Computed values

We ran DFT-LDA on a sheet of platinum diselenide (at the lattice parameters of PtS2) and found that its ionisation energy is 5.26 eV.

When Be2Ge (No. 225) (+2.25% equibiaxial strain in (110)) is calculated with DFT (r2SCAN) (remark: without LO-TO splitting), the highest optical phonon frequency at Γ is 369 cm-1.